Computed values

CdZn3S4 (space group No. 215)
functional: TPSS
remark: doubtful: it includes the strain energy of another functional's geometry
E_form: -0.71 eV atom⁻¹

cubic perovskite LaAlO3
functional: DFT-r2SCAN
remark: doubtful: it includes the strain energy of another functional's geometry
E_form: -3.68 eV atom⁻¹
expt.: La2Al2O6 (R-3c): formation enthalpy = -3588 kJ/mol (298 K)

RbNaPtI6 (space group F-43m)
functional: PET-OMat-S (machine-learned potential)
E_form: -0.80 eV atom⁻¹

YInSc8Ga2N12 (space group C2/m)
functional: DFT-PBEsol
E_form: -1.48 eV atom⁻¹

Na3SI (space group Pm-3m)
functional: r2SCAN+D4
E_form: -1.39 eV atom⁻¹

CoRh2NiAl4 (space group No. 107)
functional: optB88-vdW
remark: doubtful: it includes the strain energy of another functional's geometry
E_form: -0.80 eV atom⁻¹

MgPbO2 (space group No. 99)
functional: DFT-r2SCAN
remark: doubtful: it includes the strain energy of another functional's geometry
E_form: -1.79 eV atom⁻¹

TaPt2Se6 (space group P-3m1)
functional: rev-vdW-DF2
E_form: -0.48 eV atom⁻¹

InGa4AlSb6 (space group No. 8)
functional: PET-OMat-S (machine-learned potential)
E_form: -0.13 eV atom⁻¹

Sr2OsGeO6 (space group Fm-3m)
functional: DFT (LDA)
remark: doubtful: it includes the strain energy of another functional's geometry
E_form: -2.35 eV atom⁻¹

Sn3Ge3N8 (space group No. 6)
functional: DFT (LDA)
remark: doubtful: it includes the strain energy of another functional's geometry
E_form: -0.10 eV atom⁻¹

GeSi7C8 (space group No. 160)
functional: DFT-PBE
E_form: -0.18 eV atom⁻¹

Mg3Hf3Tl2 (space group No. 38)
functional: DFT (LDA)
E_form: -0.01 eV atom⁻¹

Cr3SnP (space group No. 113)
functional: PET-OMat-S (machine-learned potential)
E_form: 0.15 eV atom⁻¹

HgMg4Te5 (space group No. 82)
functional: LAK
remark: doubtful: it includes the strain energy of another functional's geometry
E_form: -0.77 eV atom⁻¹

SiGe (space group No. 194)
functional: RPBE
E_form: 0.39 eV atom⁻¹

HfZr3O8 (space group I-42m)
functional: DFT-PBE
E_form: -3.42 eV atom⁻¹

Au4HfS4 (space group I-42m)
functional: PET-OMAD-S (machine-learned potential)
E_form: -0.28 eV atom⁻¹

Ag2ZnSnS4 (space group No. 121)
functional: DFT (LDA)
remark: doubtful: it includes the strain energy of another functional's geometry
E_form: -0.40 eV atom⁻¹

WMo3Co4 (space group No. 187)
functional: DFT-PBE
E_form: 0.21 eV atom⁻¹

TiTaNb5N7 (space group No. 8)
functional: MACE-MPA-0 (machine-learned potential)
E_form: -1.08 eV atom⁻¹

NiAl (space group P213)
functional: DFT-r2SCAN
E_form: -0.64 eV atom⁻¹
expt.: NiAl (CsCl type, Pm-3m): formation enthalpy = -28.3 kcal/mol, or -0.614 eV/atom (298 K)

Ti5Nb2N7 (space group No. 12), C2/m site ordering, fraction of unlike pairs = 33%
functional: DFT-PBE
E_form: -1.51 eV atom⁻¹

MgZnTe2 (space group No. 156)
functional: r2SCAN+D3(BJ)
E_form: -0.76 eV atom⁻¹

cubic BAs
functional: WC
E_form: -0.01 eV atom⁻¹

SnSi2Ge3 (space group No. 156)
functional: vdW-DF-C09
remark: doubtful: it includes the strain energy of another functional's geometry
E_form: 0.09 eV atom⁻¹

SrAg4BaO4 (space group No. 5)
functional: vdW-DF-cx
remark: doubtful: it includes the strain energy of another functional's geometry
E_form: -1.21 eV atom⁻¹

B4N3Sb (space group No. 8)
functional: DFT-r2SCAN
E_form: -0.36 eV atom⁻¹

Fe4Se3Te (space group No. 25)
functional: DFT-PBEsol
E_form: -0.08 eV atom⁻¹

RuCuAl4 (space group No. 65)
functional: optB88-vdW
E_form: -0.34 eV atom⁻¹

InGa2Sb3Te9, free-standing 2D crystal
functional: revTPSS
remark: doubtful: it includes the strain energy of another functional's geometry
E_form: -0.15 eV atom⁻¹

TaNS (space group No. 12)
functional: DFT-r2SCAN
E_form: -1.00 eV atom⁻¹